Task: estimate the LDA result for WGeSi (I4mm) (remark: doubtful: it includes the strain energy of another functional's geometry).
Answer: ΔH$_f$ -0.2 eV per atom